DFT results

Formula	System	Method	Valence band maximum below the vacuum level [eV]
4H-silicon carbide	(10-10) facet, 8.0 Å thick hydrogen-passivated film	DFT-HSE06	5.67